compound & symmetry & case & method & lattice thermal conductivity within one 100 nm grain (a) [W/(m K)] & lattice thermal conductivity within one 100 nm grain (b) [W/(m K)] & lattice thermal conductivity within one 100 nm grain (c) [W/(m K)] \\
\hline
Br4OsY4 & C2/c, #15 & evaluated at temperature T = 300 K & r²SCAN+rVV10 & 0.86 & 0.85 & 2.1 \\
BeNa6S4 & P6_3mc, #186 & evaluated at temperature T = 300 K & r²SCAN & 1.6 & 1.6 & 1.7 \\
AgNi2S4V & P-42m, #111 & evaluated at temperature T = 300 K & r²SCAN & 1.4 & 1.4 & 0.92 \\
MgPtTeO6 & P42nm & at 600 K & r²SCAN & 7.2 & 7.2 & 8.2 \\
P2S6SbTl & P2_1, #4 & evaluated at temperature T = 300 K & r²SCAN+rVV10 & 0.45 & 0.41 & 0.45 \\
La2O4Pd & P4/ncc, #130 & evaluated at temperature T = 600 K & r²SCAN & 2.6 & 2.6 & 2.7 \\
BaSrMnO4 & I4mm & at 300 K & r²SCAN+U & 5.7 & 5.7 & 2.2 \\
CoCsS3Yb & Cmcm, #63 & evaluated at temperature T = 300 K & r²SCAN+rVV10 & 3.2 & 0.64 & 1.5 \\
Bi2S3Sb2 & R-3m, #166 & evaluated at temperature T = 300 K & r²SCAN+rVV10 & 2.7 & 2.7 & 0.33 \\
F5O2Y3 & Pnma, #62 & evaluated at temperature T = 600 K & r²SCAN & 2.0 & 1.3 & 1.6 \\
KPrTe2 & R-3m, #166 & evaluated at temperature T = 300 K & r²SCAN+rVV10 & 2.7 & 2.7 & 1.4 \\
Sr6N2Te3 & R-3c & at 600 K & r²SCAN+rVV10 & 0.69 & 0.69 & 1.0 \\
NaNd2O6Ru & P2_1/c, #14 & evaluated at temperature T = 300 K & r²SCAN & 2.1 & 2.4 & 2.0 \\
F6MnNiZn & P-31c, #163 & evaluated at temperature T = 300 K & r²SCAN+U & 4.4 & 4.4 & 3.5 \\
BiGd3O7 & Cmcm, #63 & evaluated at temperature T = 300 K & r²SCAN & 1.6 & 1.6 & 2.1 \\
NaO6Sr3Ta & R-3c, #167 & evaluated at temperature T = 300 K & r²SCAN & 2.9 & 2.9 & 3.3 \\
ClPrTe & P4/nmm, #129 & evaluated at temperature T = 600 K & r²SCAN+rVV10 & 2.1 & 2.1 & 1.5 \\
BaMnS3Sr & Pnma, #62 & evaluated at temperature T = 300 K & r²SCAN+rVV10 & 1.1 & 2.2 & 0.97 \\
monoclinic CoGeO3 & - & evaluated at temperature T = 600 K & r²SCAN+U & 3.0 & 2.7 & 4.2 \\
Ba4CeMn3O12 & R-3m, #166 & evaluated at temperature T = 300 K & r²SCAN+U & 2.4 & 2.4 & 2.4 \\
MgNi2IrO6 & R3 & at 300 K & r²SCAN+U & 6.2 & 6.2 & 6.0 \\
SrCu(TeO3)2 & C2/c & at 300 K & r²SCAN & 1.4 & 2.6 & 1.8 \\
CaF6Pd & R-3, #148 & evaluated at temperature T = 300 K & r²SCAN & 1.4 & 1.4 & 1.8 \\
groatite (CaH2Mn2NaO12P3) & - & evaluated at temperature T = 300 K & r²SCAN+U & 2.1 & 1.9 & 2.1 \\
Gd3O3Sb & C2/m, #12 & evaluated at temperature T = 600 K & r²SCAN & 0.98 & 1.6 & 0.96 \\
La3MnInS7 & P63 & at 300 K & r²SCAN & 0.83 & 0.83 & 1.3 \\
Mg7FeSi4O16 & P-1 & at 300 K & r²SCAN+U & 7.1 & 6.7 & 3.3 \\
Mg14MnNiO16 & Pmmm, #47 & evaluated at temperature T = 300 K & r²SCAN+U & 14 & 13 & 11 \\
Mn3O12P3Sr & Imma, #74 & evaluated at temperature T = 300 K & r²SCAN+U & 2.8 & 2.0 & 3.1 \\
FGdO & R-3m, #166 & evaluated at temperature T = 600 K & r²SCAN & 3.1 & 3.1 & 2.1 \\
Cr2N6Sr5 & C2/c, #15 & evaluated at temperature T = 600 K & r²SCAN & 0.92 & 0.78 & 0.87 \\
Cu3O6Pt & R3, #146 & evaluated at temperature T = 600 K & r²SCAN & 3.5 & 3.5 & 3.4 \\